Within rev-vdW-DF2 on r²SCAN+rVV10 geometries, the reaction Si-O + H2O → Si-OH + H-O of one molecule with one Si-O bond in amorphous-phase Hf$_{2}$Si$_{2}$O$_{5}$N$_{2}$ (at one 1.59 Å bond picked as typical, with the attacked Si bonded to 4 O, and the leaving O to 1 Si and 1 Hf at an angle of 129° to the bond) (remark: barely checked against measurements; a learned potential made the glass; probably about 0.2 eV too low, to judge by coupled cluster on molecules; the search is unsure in glasses with a metal; the attacked bond doesn't fully break) is found to have a transition-state energy relative to the gas-phase molecule and pristine glass of 2.01 eV. gaseous RhBr3 (name: rhodium tribromide) was studied in PBE0-D3(BJ)//ωB97X-D3(BJ) (remark: a ground state's spin is unsure), where its electronic energy difference (triplet minus singlet) equals -0.07 eV and its electronic energy of the quintet relative to the singlet equals 0.13 eV. gaseous CoF2(NH2) (name: amidodifluorocobalt) was studied in ωB97M-V//ωB97X-D3(BJ) (remark: a structure keeps a stray imaginary mode), where its energy of the optimised anion relative to the vertically formed anion equals -0.38 eV. Within r²SCAN, Heusler ScCu2Ga (Fm-3m) (r2SCAN structure) is found to have a ballistic conductance per unit area across the (001) plane of 0.555 ×10¹⁵ S/m², a ballistic conductance per unit area across the (110) plane of 0.566 ×10¹⁵ S/m² and a ballistic conductance per unit area across the (111) plane of 0.600 ×10¹⁵ S/m². Within r²SCAN, a freestanding 1.07 nm (100) film of Cu (Fm$\bar{3}$m, cubic) (6 atomic layers, 300 K, current along [001]) (remark: not checked against measurements) is found to have a ballistic-limit G/W (chemical potential shift Δμ = -0.2 eV) of 13.7 G₀/nm, a ballistic-limit G/W (chemical potential shift Δμ = -0.1 eV) of 13.8 G₀/nm, a ballistic-limit G/W (chemical potential shift Δμ = +0.1 eV) of 14.3 G₀/nm and a ballistic-limit G/W (chemical potential shift Δμ = +0.2 eV) of 14.7 G₀/nm. Within HSE06 on r²SCAN geometries, an In atom (neighbours O at 2.10, 2.11, 2.12 and 2.19 Å; nearest metal In at 2.94 Å; 2.21 Å from the defect) at an O vacancy holding one H (charge 0; as H on metal; the missing O was bonded to 3 In and 1 Ga; nearest metals In at 2.0 Å, Ga at 2.1 Å, In at 2.2 Å, In at 2.3 Å and Zn at 3.2 Å) in amorphous In-Ga-Zn oxide (In:Ga:Zn = 3:1:2) (remark: a learned potential made the glass; it may ionize in a larger cell; this form is never the stable one in HSE06) is found to have a s-orbital spin population in the atom's PAW sphere of 0.073 electrons, a p-electron spin moment of the atom within its PAW sphere of 0.055 electrons and an on-site d spin population (PAW sphere) of 0.014 electrons. Within transition-state theory on rev-vdW-DF2//r²SCAN+rVV10, the reaction Ru(dmbd)(CO)3 → Ru(dmbd)(CO)2* + CO (Ru(dmbd)(CO)3 = tricarbonyl(2,3-dimethylbutadiene)ruthenium) on Si(100)-2×1:Cl, with a single Cl on every dimer atom (1.18 nm² cell, gas at 10 Pa) (remark: this method missed its lab check on sticking probabilities; the saddle may be that of another motion) is found to have an Arrhenius E$_{a}$ of the reaction from the adsorbed state at 250 °C of 1.80 eV, a log10 k$_{fwd}$ (k$_{fwd}$ in s⁻¹, adsorbed reactant) at 250 °C of -3.3, a lg(k$_{rev}$/s⁻¹), T = 250 °C of 9.6 and a log10 γ (γ = reaction probability per collision) at 250 °C of -17.6. The reaction NH2* + triazole → C2H2N3* + NH3 (triazole = 1,2,4-triazole) on amorphous Si$_{3}$N$_{4}$ with surface densities of 4.3 NH$_{2}$ and 4.3 NH per nm² (1.16 nm² cell, gas at 10 Pa) was studied in transition-state theory on rev-vdW-DF2//r²SCAN+rVV10 (remark: this method missed its lab check on sticking probabilities; a lower path may exist; its edge-sharing tetrahedra may be unusually reactive; one patch of a glass that a learned potential made; the slab has a lower form), where its Arrhenius E$_{a}$ of the reaction from the adsorbed state at 250 °C equals 1.34 eV, its log10 k$_{fwd}$ (k$_{fwd}$ in s⁻¹, adsorbed reactant) at 250 °C equals -0.5, its lg(k$_{rev}$/s⁻¹), T = 250 °C equals 0.9 and its log10 γ (γ = reaction probability per collision) at 250 °C equals -8.8. the gas-phase dissociative ionization e⁻ + nBuNH2 → CH3CH2CH2CH2NH + H⁺ + 2 e⁻ (parent molecule: butylamine) was studied in r²SCAN-D4//ωB97X-D3(BJ), where its minimum energy thermochemically required for the reaction at 0 K equals 17.57 eV. Within ωB97M-V//PBE0-D3(BJ), the gas-phase reaction NiF2 + NH3 → NiF(NH2) + HF (remark: not checked against measurements) is found to have a ΔH(298 K) of reaction of 36.6 kJ mol⁻¹, a Gibbs free energy of reaction at 298 K and 1 bar of 35 kJ mol⁻¹, a Gibbs free energy of reaction at 500 K and 1 bar of 33 kJ mol⁻¹ and a Gibbs free energy of reaction at 700 K and 1 bar of 31 kJ mol⁻¹. Cr at the Hf position in monoclinic HfO$_{2}$ (P2$_{1}$/c, monoclinic) was studied in r²SCAN with HSE06 band edges (remark: this method missed its lab check on levels), where its ZPL energy for electron capture by the 0 charge state equals 3.89 eV, its Franck-Condon shift d$_{FC}$ for capture of an electron by a center of charge 0 equals 1.07 eV, its average phonon energy for electron capture in charge state 0 equals 75 meV, its S (Huang–Rhys, lower bound) for e⁻ capture at q = 0 equals 14.3, its classical activation energy for non-radiative electron capture by a centre of charge 0 equals 1.86 eV and its emission linewidth at room temperature for electron capture by the 0 charge state equals 0.70 eV. Within optB88-vdW//rev-vdW-DF2, the reaction W(CH3C(CH2)(CH3)N)((CH3)3CN)* → W((CH3)3CN)* + CH3C(CH2)(CH3)N* on Si-terminated tetragonal WSi2(112) (remark: this method puts whole depositions too far uphill) is found to have a ΔE$_{rxn}$ (species adsorbed separately) of 0.23 eV. Within rev-vdW-DF2, Cu–Cl bond scission of CuCl* to Cu* + Cl* over the Al termination of θ-CuAl$_{2}$(001) (remark: this method missed its lab check; the surface itself rearranges; no saddle, as the path falls straight to the products) is found to have an energy of the highest point on the proposed path relative to the adsorbed reactant of 0.19 eV and an E$_{max}$ of the proposed path vs. gas-phase reactant of -3.13 eV. Within TASK on r²SCAN+rVV10 geometries, P-doped 2H-WS$_{2}$ (P63/mmc) with 1.56% of S sites substituted (5.7×10²⁰ cm⁻³) (bulk layered crystal, periodic array of neutral dopants, at the undoped r2SCAN+rVV10 lattice, no spin-orbit coupling) (remark: not checked against measurements) is found to have a M$_{rms}$·V$_{cell}$ for dopant scattering of holes (q = 0.57 Å⁻¹, states 0.52 eV from E$_{v}$) of 120 eV Å³. gaseous GaCl3(PH3) (name: trichloro(phosphine)gallium) was studied in B2GP-PLYP-D3(BJ)//ωB97X-D3(BJ) (remark: not checked against measurements; DFT may falsely share the charge between the ion's pieces), where its IE_ad (cation made up of loosely associated fragments) equals 9.79 eV. NbN (Fm$\bar{3}$m, cubic) (in shear on (001) along [110], other stresses relaxed) was studied in RPBE (remark: the same calculation in r2SCAN missed its lab check; in r2SCAN the structure is unstable, or nearly so, even before it's strained; another distortion may set in much earlier; earlier instabilities weren't tested), where its theoretical strength in shear τ$_{th}$ (first local maximum of the Cauchy stress) equals 26.6 GPa. Within ωB97M(2) with measured sublimation enthalpies, the reaction MoOCl4(g) + 3 SiH4(g) → Mo(s) + 2 SiCl2(g) + SiH3OH(g) + 4 H2(g) (remark: the same calculation in ωB97M-V missed its lab check) is found to have a heat of reaction at 298 K (ΔH) of -1.16 eV. Within PBE0-D3(BJ)//ωB97X-D3(BJ), gaseous HfCp(NH2)3 (name: triamido(cyclopentadienyl)hafnium) (remark: not checked against measurements) is found to have an ionization energy without geometry relaxation of 8.17 eV and an adiabatic IP of 7.63 eV. The reaction ZrCl4 → ZrCl3* + Cl* at a full inhibitor layer of butanethiol (bound by BuSH → C4H9S* + ½ H2; 5.6 per nm²) on bare (100) face of TiN (1.78 nm² cell) was studied in r²SCAN+rVV10 (remark: not checked against measurements; other bonds change too; the inhibitors move aside, over an unknown barrier; the reference layer relaxed to a lower form; the top may be a constrained point on the way into the layer), where its apparent activation energy relative to the separated reactants equals 2.55 eV and its E$_{TS}$(inhibited) − E$_{TS}$(uninhibited), each at its best site equals 4.92 eV. A B interstitial defect in Co (Fm$\bar{3}$m, cubic) (ferromagnetic, most stable site, B next to 6 Co, B taken from α-rhombohedral B) was studied in PBEsol on rescaled RPBE geometries (remark: the same calculation in RPBE missed its lab check on heats of solution), where its solution energy E$_{sol}$ excluding zero-point energy equals 0.19 eV. Within HSE06, a Si dangling bond (backed by three O) near the interface of SiO2 on Si(001) under 1.5% biaxial compression (3.3 Å into the amorphous SiO2 from interface 2) (remark: one site in one model) is found to have a total spin magnetic moment (q = 0) of 1 Bohr magnetons, a shortest bond distance from the Si atom, to a neighbouring O, charge state 0 of 1.628 Å, a net atomic charge on the Si atom from IAO population analysis, charge state 0 of 1.40 e and a largest atomic Hirshfeld spin population, on Si, charge state 0 of 0.63 Bohr magnetons. A F interstitial defect complexed with Al at the Ga position in InGaZnO$_{4}$ (P2/m, monoclinic) (Ga and Zn ordered in rows, charge +2, spin 3/2, about C1 symmetry) was studied in DD-PBE0 on HSE06 geometries, where its net spin magnetization summed over all Al sites equals -0.01 electrons, its net spin magnetization summed over all F sites equals 0.03 electrons, its net spin magnetization summed over all Ga sites equals -0.04 electrons, its net spin magnetization summed over all In sites equals -0.01 electrons, its net spin magnetization summed over all O sites equals 3.00 electrons and its net spin magnetization summed over all Zn sites equals 0.03 electrons. A freestanding 3.06 nm (111) film of NiAl (Pm$\bar{3}$m, cubic) (37 atomic layers, both faces Al-terminated) was studied in PBEsol on rescaled r²SCAN geometries, where its N(E$_{F}$) equals 0.466 states/(eV atom). the interface between two L1_2-Al$_{3}$Sc(111) slabs with 8.1 interfacial H atoms per nm² (listed from the bottom up, close-packed rows parallel, the two leads aligned) was studied in LAK + Landauer transport (remark: the same calculation in r2SCAN missed its lab check on sharp joins of pure metals; an idealized interface; a lower structure may exist), where its area-normalized resistance equals 0.838 fΩ m², its 1 − T̄ (T̄ = mean electron transmission probability) equals 31.2 % and its Landauer–Büttiker conductance per unit area equals 0.3716 ×10¹⁵ S/m². CH$_{2}$CN(ads) → CH$_{2}$(ads) + CN(ads) on mixed-terminated (Ni/Si) NiSi(111) was studied in harmonic transition-state theory on rev-vdW-DF2 (remark: this method missed its lab check on barriers), where its log10 k$_{f}$(200 °C) in s⁻¹ equals -7.4, its log10 k$_{f}$(300 °C) in s⁻¹ equals -3.8, its log10 k$_{f}$(400 °C) in s⁻¹ equals -1.3 and its common logarithm of the rate constant of the back reaction in s⁻¹ per site, at 300 °C and unit coverages equals -1.2. Within r²SCAN, an O atom (bonded to 1 In and 2 Zn; 3.29 Å from the defect) at an O vacancy (charge +2; the missing O was bonded to 2 Ga and 1 Zn; nearest metals Zn at 2.1 Å, Ga at 2.7 Å, Ga at 2.9 Å, Ga at 3.3 Å and Ga at 3.3 Å) in amorphous In-Ga-Zn-O (In:Ga:Zn = 1:2:1) (remark: not checked against measurements; a learned potential made the glass; includes a lasting rearrangement of the glass; without the cell's charged background, about 0.2 eV higher per unit of positive charge; with the core hole its sign may differ) is found to have an initial-state O 1s binding energy relative to the average for oxygen in the defect-free film of -0.09 eV and an initial-state chemical shift of the O 1s XPS binding energy from the same atom's defect-free value of 0.13 eV. polar orthorhombic (Pca21) HfO2 with La on 12.5% of the cation sites and Mo on 6.25% of the cation sites (stress-free, one quasi-random Hf26La4Mo2O64 cell, lowest unconstrained path found for polarization reversal in 32 formula units) was studied in r²SCAN+rVV10 (remark: not checked against measurements; the path passes a structure below both polar states), where its ferroelectric switching barrier equals 17.9 meV per formula unit. gaseous SnF4 (name: tin tetrafluoride) was studied in B2GP-PLYP-D3(BJ)//ωB97X-D3(BJ) (remark: not checked against measurements), where its ionization energy without geometry relaxation equals 15.54 eV, its adiabatic IP equals 14.24 eV, its VEA equals 1.54 eV, its AEA equals 2.46 eV and its vertical detachment energy (VDE) of the anion equals 3.99 eV. Within ωB97M-V/SMD//B3LYP-D4 with no outer waters, [NbCl$_{5}$(H$_{2}$O)] in aqueous solution (octahedral, singlet) is found to have an E(HOMO) of -10.786 eV, an E$_{LUMO}$ (possibly a diffuse state) of -2.243 eV, a continuum solvation energy of -51.0 kJ mol⁻¹ and an electric dipole moment of 6.61 D. Within r²SCAN-D4//ωB97X-D3(BJ), the gas-phase dissociative electron attachment e⁻ + InMe(OH)2 → In(OH)2⁻ + CH3 (remark: not checked against measurements) is found to have a minimum energy thermochemically required for the reaction at 0 K of 0.07 eV. F at the O position in β-Ga$_{2}$O$_{3}$ (C2/m, monoclinic) (in its lowest form at each charge) was studied in r²SCAN (remark: not checked against measurements), where its relaxation volume for q = +1, E$_{F}$ at the VBM equals 1.1 Å3, its Ω$_{rel}$ for q = +1 with E$_{F}$ at the conduction-band minimum equals 8.4 Å3, its strain derivative of the defect formation energy, dE_f/dε, for biaxial tension in the (001) plane, q = +1, E$_{F}$ at the VBM equals -10 meV/% and its strain coefficient of the formation energy for uniaxial stress along [100], tension positive, charge state q = +1, E$_{F}$ = VBM equals 18 meV/%. A C atom (in C2H6FSi; bonded to 3 H and Si; one of 2 alike) of reacted SiMe3F (split into C2H6FSi (on Ru) and CH3 (on Ru)) on clean Ru(0001) (coverage 0.99 per nm²) was studied in r²SCAN+rVV10 (remark: other products may be lower), where its bond length d(C-H) equals 1.09 Å, its bond length d(C-Si) equals 1.88 Å and its z − z(top heavy atom of the adsorbate-free surface) equals 3.4 Å.